First-principles data

AgBiSF<sub>2</sub> in Cmcm by HSE06 hybrid DFT → ε<sub>inf</sub> 4.60, refractive index 2.15, birefringence 0.187, normal-incidence reflectance below the band gap 0.133, electronic contribution to the polarizability 12.8 Å³ per formula unit
Mg<sub>4</sub>HgS<sub>5</sub> in R3m by HSE06 hybrid DFT → ε<sub>inf</sub> 4.33, refractive index 2.08, birefringence 0.050, normal-incidence reflectance below the band gap 0.123, electronic contribution to the polarizability 29.3 Å³ per formula unit